Simulation summary

Compound; Space group; System; Theory; Remark; Result
diamond cubic Si; Fd-3m; Pt on Si's site next to interstitial H, charge 0, spin 1/2, about Cs symmetry, nucleus: Pt with 1 H at 1.62 Å and 4 Si at 2.37 to 2.38 Å, part of the defect and with the most spin; PBEsol on HSE06 geometries; "transition-metal guests' couplings missed their lab check; the orbital term is left out, and may be large"; b(¹⁹⁵Pt) (A_∥ = a_iso + 2b) 202 MHz
amorphous InGaZnO4; -; "O atom (bonded to 2 In, 1 Ga and 1 Zn; 3.51 Å from the defect) at interstitial H (charge -1; as H on metal; nearest metals In at 1.7 Å, Ga at 2.4 Å, In at 2.6 Å, In at 3.1 Å and In at 3.2 Å)"; r²SCAN; "not checked against measurements; a learned potential made the glass; usually not the lowest form at this charge; without the cell's charged background, about 0.2 eV higher per unit of positive charge; with the core hole its sign may differ"; "initial-state oxygen 1s core-electron binding energy minus its mean value in the film without defects 0.27 eV; initial-state O 1s core-level shift (CLS) from the same atom's binding energy in the pristine structure -0.04 eV"
a-InGaZnO (In:Ga:Zn = 4:1:1); -; "Zn atom (bonded to 4 O; 2.71 Å from the defect) at interstitial H (charge +1; as a hydroxyl; nearest metals In at 2.4 Å, In at 2.6 Å, In at 2.7 Å, Zn at 2.7 Å and In at 3.1 Å)"; LAK on r2SCAN geometries; "such values missed their lab check; a learned potential made the glass"; C_Q(⁶⁷Zn) -15.3 MHz
ZrGa2; Cmmm; relaxed using the r2SCAN functional, a the shortest axis and b the longest; r2SCAN + Boltzmann transport with a constant mean free path; this method missed its lab check; "apparent charge-carrier density from the modulus of the mean Hall constant at 295 K 1.54 ×10²² cm⁻³; Hall mobility μ_H at 295 K per nanometer of mean free path 2.22 cm²/(V s)"
the gas-phase abstraction Ir(EtCp)(cod) + OH → Ir(cyclo[C(CHCH3)CHCHCHCH])(cod) + H2O; -; cod: 1,5-cyclooctadiene; ωB97M-V//ωB97X-D3(BJ); -; "Eckart tunneling coefficient of the highest-lying transition state at 100 °C 1; Eckart tunneling coefficient of the highest-lying transition state at 200 °C 1; Eckart tunneling coefficient of the highest-lying transition state at 300 °C 1; Eckart tunneling coefficient of the highest-lying transition state at 400 °C 1"
isolated system of one neutral chromium atom and one neutral selenium atom; -; lowest-energy state found, μ > 0 for Se(δ+) polarity; scalar-relativistic r2SCAN; -; "μ(R = 0.6 Å) 1.59 D; μ(R = 0.7 Å) 1.54 D; μ(R = 0.8 Å) 1.46 D; μ(R = 0.9 Å) 0.89 D; μ(R = 1 Å) -0.30 D; μ(R = 1.1 Å) 0.71 D"
amorphous In-Ga-Zn oxide (In:Ga:Zn = 2:3:1); -; "O atom (bonded to 2 Ga and 1 Zn; 2.67 Å from the defect) at an O vacancy holding one H (charge -1; as H on metal; the missing O was bonded to 1 In and 2 Ga; nearest metals Ga at 1.8 Å, Ga at 1.8 Å, In at 2.1 Å, Ga at 3.6 Å and Ga at 3.6 Å)"; LAK on r2SCAN geometries; "such values missed their lab check; a learned potential made the glass; it may ionize in a larger cell; metals trap two of the electrons, and in HSE06 such forms are almost never as stable as charge +1"; ¹⁷O quadrupole coupling constant (C_Q) 5.37 MHz
the aqueous equilibrium [VO(OH)3] + H4SiO4 ⇌ [VO(H3SiO4)(OH)2] + H2O; -; ligand, in any protonation state: silicate; ωB97M-V/SMD//B3LYP-D4 with 12 explicit outer waters plus a DLPNO-CCSD(T) correction found without them; "not checked against measurements, and ωB97M-V/SMD's mean absolute error on binding constants is 1.8 log units; a large T1 diagnostic"; decimal logarithm of the equilibrium constant K at 25 °C 3.7
bare Ru(0001) surface; -; "reaction C6H17N2Si* + H2 → SiMe2(NMe2)2 + H* at a full inhibitor layer of bis(dimethylamino)dimethylsilane (bound by SiMe2(NMe2)2 → SiC6H17N2* + ½ H2; 1.9 per nm²), slab cell with a surface area of 1.57 nm²"; RPBE//r2SCAN+rVV10; "r2SCAN+rVV10 missed its lab check on layers' densities and losses; the reference surface relaxed to a lower form"; "surface reaction barrier starting from the adsorbed state 0.44 eV; saddle-point energy relative to the isolated reactants 0.56 eV; max ΔE‡ from a minimum on the path 0.72 eV; ΔE, separated reactants → adsorbed products -0.46 eV; ΔE_r for non-interacting reactants going to non-interacting products -2.47 eV; reaction energy for desorption of the gaseous product -2.01 eV"
bare Cu(111) surface; -; "RuO4 adsorbed on a full inhibitor layer of butanoic acid (bound by nPrCOOH → C4H7O2* + ½ H2; 6.1 per nm²), slab cell with a surface area of 1.48 nm²"; r2SCAN+rVV10; "not checked against measurements; it binds more strongly between the inhibitors; the adsorbed precursor is ionized, so this holds only at about one per cell"; molecular adsorption energy (negative if bound) -0.77 eV
gas-phase bond fission of HfCl(NH3) yielding Hf(NH3) + Cl; -; -; r2SCAN-D4//ωB97X-D3(BJ); not checked against measurements; bond dissociation energy at 0 K 5.59 eV
a-SiO2 with 1.4 free OH/nm²; -; ligand transfer O* + TiF4 → O-TiF3* + F*, which hands F to a top Si atom (originally bonded to 4 O), A = 1.45 nm² per surface cell; transition-state theory on ωB97M-V//r2SCAN+rVV10; "not checked against measurements; a higher saddle may lie on the way; one patch of a glass that a learned potential made; the barrier may be largely the molecule's release from another site; the site is in a strained three-membered ring; the surface is metastable, as it has a lower form"; "log10 of the pseudo-first-order rate constant in s⁻¹ per free site, from the gas at 1 Torr and 150 °C 2.5; log10 of the pseudo-first-order rate constant in s⁻¹ per free site, from the gas at 1 Torr and 250 °C 2.1; log10 of the pseudo-first-order rate constant in s⁻¹ per free site, from the gas at 1 Torr and 350 °C 1.9; common logarithm of the elementary-step rate constant in s⁻¹ at 150 °C, referenced to the adsorbed state 3.4; common logarithm of the elementary-step rate constant in s⁻¹ at 250 °C, referenced to the adsorbed state 5.0; common logarithm of the elementary-step rate constant in s⁻¹ at 350 °C, referenced to the adsorbed state 6.1"
RhAl(110) slab with one As atom substituted at the Rh site 0.2 Å below its Al/Rh-terminated surface; -; As does not stay on-site when relaxed; r2SCAN+rVV10 on rescaled rev-vdW-DF2 geometries; the same calculation in rev-vdW-DF2 missed its lab check on pure metals; "substitutional incorporation energy (As source: gaseous AsH3 minus 3/2 H2, Rh sink: crystalline Rh) 0.79 eV; ΔE_seg (this site minus the equivalent site at 4.3 Å depth) -2.84 eV"
Ru interstitial in a-La2O3; -; Fermi level at the middle of the band gap; DD-PBE0 on r2SCAN geometries; "not checked against measurements; a learned potential made the glass"; preferred charge state 3 e
interstitial N at the coincidence interface of NiAl(110) with two sheets of graphene; -; most stable site, one solute atom per 1.04 nm², matched at 9:20 surface cells, rotated by 30°, graphene strained by 0.8% and -1.2%; r2SCAN+rVV10; an idealized interface, with no sites tried inside the graphene; "shortest N-Ni distance from the solute 1.84 Å; shortest N-Al distance from the solute 1.97 Å; N solute charge from Bader analysis -1.97 e; local magnetic moment of the N solute from Hirshfeld analysis 0.00 μ_B; Voronoi volume of the N solute 11.1 Å^3"
amorphous In-Ga-Zn oxide (In:Ga:Zn = 2:1:1); -; O atom (neighbours Ga at 1.82 Å (which has 4 O), Zn at 1.91 Å (4 O), In at 2.18 Å (6 O)), defect-free, quenched sample 3, 1 eV broadening, energy scale calibrated to ZnO's measured peak; LAK with a full core hole on r2SCAN geometries; "such values missed their lab check; a learned potential made the glass"; "O K-edge absorption onset at a cross section of 0.25 Mb 531.79 eV; O K-edge absorption centroid position in the 528–548 eV window 538.42 eV; energy of the 1st of 3 peaks in the oxygen K-edge X-ray absorption spectrum 534.2 eV; O K-edge photoabsorption peak location (no. 2 of 3) 538.1 eV; energy of the 3rd of 3 peaks in the O K-edge XAS spectrum 546.5 eV"
the gas-phase reaction AlH2(CH3) → Al(CH3) + H2; -; -; r2SCAN-D4//PBE0-D3(BJ); the same calculation in ωB97M-V missed its lab check on main-group barriers; activation enthalpy at 298 K (one step) 262.5 kJ/mol
beta-silicon nitride; -; nearest-neighbor B_Si–P_Si pair, q = 0; r²SCAN; such values missed their lab check; "initial-state N 1s BE shift vs. pristine bulk (one atom, 0.9 Å from defect center) 0.47 eV; N 1s core-electron binding energy shift ΔCEBE referenced to defect-free bulk (initial-state model, mean of 2 atoms at a distance of 2.1 Å from the defect centre) -0.30 eV; N 1s core-electron binding energy shift ΔCEBE referenced to defect-free bulk (initial-state model, mean of 2 atoms at a distance of 2.2 Å from the defect centre) 0.86 eV; initial-state Si 2p BE shift vs. pristine bulk (one atom, 2.6 Å from defect center) 0.09 eV; initial-state Si 2p BE shift vs. pristine bulk (one atom, 2.7 Å from defect center) 0.04 eV; initial-state N 1s BE shift vs. pristine bulk (one atom, 2.9 Å from defect center) -0.39 eV"
Se-substitutional As in freestanding ML 1T-ZrSe2; -; -; r2SCAN+rVV10; such values missed their lab check; "transition level (+/-) above E_v 0.04 eV; transition level (+/-) below E_c 0.80 eV; defect level ε(+1/-1) with respect to the vacuum level -5.94 eV"
initially bare wurtzite ZnO(10-10), after replacing 4.5 O per nm² by 2 F each; -; 1.34 nm² cell; r2SCAN+rVV10; -; "q_F from Bader charge analysis, averaged over added F with 3 Zn in the first coordination shell -0.78 e; mean F-Zn bond length for added F bonded to 3 Zn 2.046 Å"
a-InGaZnO (In:Ga:Zn = 1:1:4); -; "In atom (bonded to 5 O; 3.91 Å from the defect) at an O vacancy (charge 0; the missing O was bonded to 1 In, 1 Ga and 1 Zn; nearest metals Ga at 1.4 Å, Zn at 1.5 Å, In at 2.8 Å, Ga at 3.3 Å and Zn at 3.5 Å)"; r²SCAN; "such values missed their lab check, which had only other elements; a learned potential made the glass; the sign means little, as η is near 1"; "¹¹⁵In NQCC (C_Q) 141 MHz; EFG asymmetry parameter η 0.95"
ZrC; Fm-3m; (211) surface, 15.4 Å slab, relaxed in the 1×1 cell, a cut that shares one atomic plane's atoms between the two sides, with C outermost on one side and Zr on the other, on the side cut with Zr outermost, for the outermost Zr atom; r²SCAN; "may depend on the slab's thickness; a molecule has left the face, so the crystal has begun to decompose; r2SCAN probably overstates the clean faces' magnetism"; "out-of-plane displacement Δz from the bulk site (positive outward) -0.17 Å; magnitude of the lateral shift from the unrelaxed bulk position 0.07 Å; Bader charge 1.37 e; minimum Zr-C distance 2.205 Å; site-resolved magnetic moment 0.24 μ_B"
the gas-phase ligand exchange HfF4 + BH3 → HfHF3 + BH2F; -; -; PBE0-D3(BJ)//ωB97X-D3(BJ); not checked against measurements; Δ_rH(298 K) 62.4 kJ/mol
CHOH* → CH* + OH* on the Si-terminated ZrSi2(021) surface (c < a < b); -; -; harmonic transition-state theory on r2SCAN+rVV10//rev-vdW-DF2; the same calculation in rev-vdW-DF2 missed its lab check on barriers; "log10(k_1/s⁻¹), forward step, T = 200 °C 3.2; log10(k_1/s⁻¹), forward step, T = 300 °C 5.0; log10(k_1/s⁻¹), forward step, T = 400 °C 6.3; log10 k_b (s⁻¹ per site, unit coverages) at 300 °C -15.3"
Be-substituted InAs (F-43m, 3.12% Be occupancy on the In site, 5.6×10²⁰ cm⁻³); -; without spin-orbit coupling, r2SCAN+rVV10 cell size and shape kept as before doping, periodically spaced neutral dopants; r²SCAN; not checked against measurements; "penetration of the Fermi level into the valence band 0.174 eV; conduction band minimum relative to the Fermi level 0.341 eV"
gaseous BCl2(OH); -; name: dichloro(hydroxy)borane; ωB97X-D3(BJ); -; "shortest centre–ligand B–Cl bond distance 1.748 Å; longest B–Cl distance from the central atom to a ligand 1.764 Å; d(B–O) 1.345 Å; Cl–B–Cl interatomic angle 120 degrees; Cl-B-O bond angle (min.) 119 degrees; maximum Cl-B-O angle 121 degrees"
gas-phase reaction Al(C2H5)3 → Al(C2H5)2(CH2) + CH3; -; -; rev-vdW-DF2//PBE0-D3(BJ); not checked against measurements; Δ_rH(298 K) 339.4 kJ/mol
H-covered Si(001)-2×1, with its top three layers of Ge; -; reaction H* + H* → H2(g) (recombinative desorption) with one atom from each of two neighbouring top atoms that aren't dimerised (GeH-H and GeH-H), 2.36 nm² cell; transition-state theory on r2SCAN+rVV10; "this method missed its lab check on barriers; a lower path may exist"; "log10 of the rate constant in s⁻¹ at 400 °C -0.4; log10 of the rate constant in s⁻¹ at 600 °C 3.3; log10 of the rate constant in s⁻¹ at 800 °C 5.6; log10 of the rate constant in s⁻¹ at 1000 °C 7.2"
MeSO3H adsorbed on Mo(110), with half a layer of O in threefold hollows (2×1); -; coverage 0.89 per nm², intact; rev-vdW-DF2; "not checked against measurements; at best metastable, as a reacted form is lower in r2SCAN+rVV10"; electronic adsorption energy ΔE_ads, exothermic negative -1.09 eV
amorphous In2O3; -; In atom (bonded to 6 O at 2.14 to 2.32 Å), defect-free, melt-quenched sample 2; LAK on r2SCAN geometries; "such values missed their lab check, which had only other elements; a learned potential made the glass; the sign means little, as η is near 1"; ¹¹⁵In NQCC (C_Q) 106 MHz
In on Te's site in free-standing monolayer 2H-MoTe2; -; -; r2SCAN+rVV10; -; stable charge state at midgap Fermi level 0.00 e
B1-phase GaN with In occupying 41.7% of cation sites; -; relaxed lattice parameters and positions (zero stress), one Ga28In20N48 SQS, no configurational averaging; HSE06 on r2SCAN+rVV10 geometries; this method missed its lab check; computed VBM–CBM gap (counting any defect levels) 1.89 eV